{"compound": "α-LaC2", "method": "GGA-PBEsol", "density of states within about 0.2 eV of the Fermi energy [states/eV per atom]": 0.332, "average band velocity magnitude at E_F [10⁵ m/s]": 7.460}
{"compound": "ZrN", "space_group": "P6_3/mmc", "system": "(10-10) face, 11.0 Å slab", "method": "GGA-PBE", "remark": "doubtful", "density of states within about 0.2 eV of the Fermi energy [states/eV per atom]": 0.340}
{"compound": "Ru2CoSn", "space_group": "Fm-3m", "method": "GGA-PBEsol", "density of states within about 0.2 eV of the Fermi energy [states/eV per atom]": 1.589, "average band velocity magnitude at E_F [10⁵ m/s]": 2.055, "DOS spin polarization near E_F [%]": -25.31, "maximum atom-resolved spin moment [μ_B]": 1.879}
{"compound": "NiPt2Co", "space_group": "Pmmm", "method": "GGA-PBEsol", "density of states within about 0.2 eV of the Fermi energy [states/eV per atom]": 1.200, "average band velocity magnitude at E_F [10⁵ m/s]": 3.077, "DOS spin polarization near E_F [%]": -55.37, "maximum atom-resolved spin moment [μ_B]": 1.957}
{"compound": "NaFeAs", "system": "(100) film, about 8 Å thick (on the ordered crystal's own axes), with Sn for the outermost As", "method": "GGA-PBE", "density of states within about 0.2 eV of the Fermi energy [states/eV per atom]": 0.882, "DOS spin polarization near E_F [%]": -23.23, "maximum atom-resolved spin moment [μ_B]": 2.159}
{"compound": "V2Nb5", "space_group": "C2/m", "method": "GGA-PBEsol", "density of states within about 0.2 eV of the Fermi energy [states/eV per atom]": 1.527, "G_Hill [GPa]": 25.58, "Young's modulus E in the Hill approximation [GPa]": 73.30}
{"compound": "ZnCoRuGe", "space_group": "F-43m", "system": "(110) face, 6.2 Å slab", "method": "GGA-PBE", "density of states within about 0.2 eV of the Fermi energy [states/eV per atom]": 0.997}
{"compound": "Cu2Rh", "space_group": "I4/mmm", "system": "(001) face, 10.9 Å slab", "method": "GGA-PBEsol", "density of states within about 0.2 eV of the Fermi energy [states/eV per atom]": 1.075}
{"compound": "CrSi", "space_group": "P213", "system": "(001) surface, 9.2 Å film", "method": "GGA-PBE", "remark": "doubtful", "density of states within about 0.2 eV of the Fermi energy [states/eV per atom]": 0.807, "DOS spin polarization near E_F [%]": 14.35, "maximum atom-resolved spin moment [μ_B]": 1.764}
{"compound": "Ta2HfGe2Si4", "space_group": "C222", "system": "(001) face, 13.4 Å slab", "method": "WC", "density of states within about 0.2 eV of the Fermi energy [states/eV per atom]": 0.474}
{"compound": "L12 Zn3Ti", "space_group": "Pm-3m", "system": "(111) face, 11.1 Å slab", "method": "revPBE", "density of states within about 0.2 eV of the Fermi energy [states/eV per atom]": 0.889}
{"compound": "NiCoB", "space_group": "Ima2", "system": "(010) face, 7.4 Å slab", "method": "GGA-PBEsol", "density of states within about 0.2 eV of the Fermi energy [states/eV per atom]": 0.976, "DOS spin polarization near E_F [%]": -22.62, "maximum atom-resolved spin moment [μ_B]": 1.300}
{"compound": "rock salt TiN", "method": "PBE+rVV10L", "density of states within about 0.2 eV of the Fermi energy [states/eV per atom]": 0.425, "average band velocity magnitude at E_F [10⁵ m/s]": 7.008}
{"compound": "NiAs-type CuSn", "space_group": "P6_3/mmc", "system": "(11-20) face, 8.2 Å slab", "method": "GGA-PBEsol", "density of states within about 0.2 eV of the Fermi energy [states/eV per atom]": 0.442}
{"compound": "TiZr2HfN2", "space_group": "Amm2", "system": "(010) face, 15.2 Å slab", "method": "GGA-PBEsol", "density of states within about 0.2 eV of the Fermi energy [states/eV per atom]": 0.750}
{"compound": "B2 RuAl", "space_group": "Pm-3m", "system": "(110) surface, 12.6 Å film", "method": "GGA-PBEsol", "density of states within about 0.2 eV of the Fermi energy [states/eV per atom]": 0.929}